Within DFT-LDA, In4AsSb3 (space group P-4m2, no. 115) is found to have a mean atomic volume of 32.2 Å^3/atom.

SrYCoO4 (space group Cmcm, no. 63) (Amm2 ordering, 78% unlike pairs) was studied in PW91 (remark: doubtful: it includes the strain energy of another functional's geometry), where its configurational energy (I4mm ordering taken as zero) equals 39.65 meV/atom.